Computed values

DFT (LDA) gives K2SCl6 (Fm-3m) a computed band gap of 2.13 eV.
PET-OMAD-S (machine-learned potential) gives CaMgAl4 (F-43m) a longitudinal speed of sound in a polycrystal of 5.891 km/s, a transverse speed of sound in a polycrystal of 2.945 km/s and an elastic Debye temperature of 363.9 K.
DFT (r2SCAN) gives HfNb₂ (P6̄m2, no. 187) a formation energy of 0.22 eV/atom.
DFT-PBEsol predicts that BaTa₂O₆ (P3̄1m, no. 162) (+3% biaxial strain in the (11-20) plane) has a lowest optical phonon at the zone centre (negative if imaginary) of 21.24 cm⁻¹, a mean electronic relative permittivity of 3.944 and a long-wavelength refractive index (mean over directions) of 1.986.
hybrid DFT (HSE06) gives Nb₂VRh (P4/mmm, no. 123) (+4.5% biaxial strain in the (001) plane) a lowest optical phonon at the zone centre (negative if imaginary) of 49.62 cm⁻¹.
DFT (r2SCAN) gives Co₂Si (Fm3̄m, no. 225) (+2% biaxial strain in the (001) plane, other dimensions held) a magnetic moment of 0.40 μB/atom.
DFT-PBEsol predicts that alpha-Sr2VO4 (I4/mmm) has a lowest optical phonon at the zone centre (negative if imaginary) of 123.8 cm⁻¹.
hybrid DFT (HSE06) predicts that AuIn₂ (Fm3̄m, no. 225) has a density of states within about 0.4 eV of the Fermi level of 0.281 states/eV per atom.
DFT (r2SCAN) gives Pd₅Al₃ (Cmmm, no. 65) (on the lattice of Ni5Al3) a density of states within about 0.2 eV of the Fermi level of 0.261 states/eV per atom.
HSE06+D3(BJ) gives ordered In₀.₇₅Ga₀.₂₅Te₀.₅Se₀.₅ (R3m, no. 160) a formation energy of -0.44 eV/atom.
AM05 predicts that SrMg₂Sb₂O₈ (R3̄, no. 148) has a hole mass (harmonic mean over directions) of 2.555 m_e.
HSE12s predicts that Sc₂HfIr₂ (P3̄m1, no. 164) (+1.5% uniaxial strain along [11-20]) has a volume of 19.8 Å³/atom.
WC gives PdNi₂Cd₃ (P4/mmm, no. 123) a density of states within about 0.4 eV of the Fermi level of 0.443 states/eV per atom.
DFT (r2SCAN) predicts that wurtzite-derived Zn₂PN₃ (+2% biaxial strain in the (010) plane, other dimensions held) has a static dielectric constant of 11.4.
rVV10 gives Pt₃Se₄TeS (Cm, no. 8) a bulk modulus of 55 GPa.
DFT-PBEsol predicts that SrCaNI (R3m, no. 160) has an elastic constant C33 of 91.78 GPa, an elastic constant C44 of 27.16 GPa, a Poisson's ratio (Hill average) of 0.248, a longitudinal speed of sound in a polycrystal of 4.451 km/s, a transverse speed of sound in a polycrystal of 2.575 km/s and an elastic Debye temperature of 294.8 K.
r2SCANh gives K₂HgSnSe₄ (I4̄2m, no. 121) (-1.5% biaxial strain in the (001) plane) a computed smallest direct gap of 2.512 eV, an energy relative to the unstrained cell of 2.255 meV/atom and a mean in-plane stress, positive in tension of -0.804 GPa.
SG4 predicts that La₃LuS₄TeSe (P1, no. 1) has a formation energy of -1.89 eV/atom.
DFT-PBEsol predicts that hcp Au (P6₃/mmc, no. 194) has a density of states within about 0.2 eV of the Fermi level of 0.297 states/eV per atom, a mean Fermi velocity of 12.91 10⁵ m/s, a shear modulus (Hill average) of 30.25 GPa, a Young's modulus (Hill average) of 85.77 GPa, an elastic constant C11 of 229.1 GPa and an elastic constant C12 of 168.1 GPa. As measured, Au (Fm-3m) has a shear modulus of 28 GPa (hard) and a Young's modulus of 81 GPa (hard).
hybrid DFT (HSE06) gives InAl₅As₄P₂ (P3m1, no. 156) an electron effective mass of 0.40 m_e.
DFT (r2SCAN) gives RbMgCsF₄ (I4mm, no. 107) a static dielectric constant of 6.1.
WC gives SrMg₂Cu (R3m, no. 160) a density of states within about 0.2 eV of the Fermi level of 0.655 states/eV per atom and a mean Fermi velocity of 5.656 10⁵ m/s.
PBEsol+D3(BJ) predicts that Sr₂IrH₅ (I4mm, no. 107) has a hole mass (harmonic mean over directions) of 1.157 m_e, a shear modulus (Hill average) of 31.63 GPa, a Young's modulus (Hill average) of 78.54 GPa, an elastic constant C11 of 84.84 GPa and an elastic constant C12 of 35.90 GPa.
WC predicts that Cd3S2Se (Immm) (at 1.5 GPa) has a density of states within about 0.2 eV of the Fermi level of 0.186 states/eV per atom.